DFT results

- B monomer on Pt(111): r2SCAN+rVV10 (remark: the program warned about an electronic state) d(ad–Pt), shortest, most stable site 1.96 Å, height above the topmost atom of the clean surface at the most stable adsorption site 1.05 Å, Bader charge at the lowest-energy site 0.90 e, adatom local spin magnetic moment, magnitude, by Hirshfeld analysis at the energetically most favorable site 0.00 μ_B, energy cost of moving from the fcc to the hcp hollow 0.011 eV